- monoclinic Ge2SSe (space group C2/m): PW91 formation energy -0.3 eV per atom
- trigonal Al2GaIn3P6 (space group P3m1): GGA-PBEsol formation energy -0.3 eV per atom
- trigonal Cd3HgS2Te2 (space group P3m1): PET-OMat-S (machine-learned potential) formation energy -0.4 eV per atom
- tetragonal SnTi2SrO6 (space group P4/mmm): MACE-MPA-0+D3(BJ) (machine-learned potential) formation energy -2.9 eV per atom
- trigonal Sn4VS9Se (space group P3m1): GGA-PBE (remark: doubtful: it includes the strain energy of another functional's geometry) formation energy -0.4 eV per atom
- orthorhombic Ti4Fe2Ge5 (space group Ibam): GGA-PBE formation energy -0.5 eV per atom
- rhombohedral Ca2SiCO6 (space group R32): r2SCAN+D3(BJ) (remark: doubtful: it includes the strain energy of another functional's geometry) formation energy -2.7 eV per atom
- cubic Cr6Ca4O13 (space group I-43m): PBE+U formation energy -2.3 eV per atom
- trigonal AlGa2N3 (space group P3m1), P3m1 site ordering, fraction of unlike pairs = 17%: MACE-MPA-0 (machine-learned potential) formation energy -0.8 eV per atom
- BaSr2PAs (space group P4mm): PET-OMat-S+D3(BJ) (machine-learned potential) formation energy -0.9 eV per atom
- monoclinic InSc2Y3N6 (space group P2/m): LAK (remark: doubtful: it includes the strain energy of another functional's geometry) formation energy -1.6 eV per atom
- cubic tetranickel nitride (space group P-43m): GGA-PBEsol formation energy 0.2 eV per atom
- orthorhombic NbYLa2O7 (space group Ama2): GGA-PBE (remark: doubtful: it includes the strain energy of another functional's geometry) formation energy -3.3 eV per atom
- trigonal Sn5S4Se6 (space group P-3m1): PET-OMat-S (machine-learned potential) (remark: doubtful: it includes the strain energy of another functional's geometry) formation energy -0.3 eV per atom
- rhombohedral AlSc3N4 (space group R-3m): rVV10 (remark: doubtful: it includes the strain energy of another functional's geometry) formation energy -1.8 eV per atom
- monoclinic SnGe2SiO8 (space group C2/m): DFT-LDA formation energy -2.2 eV per atom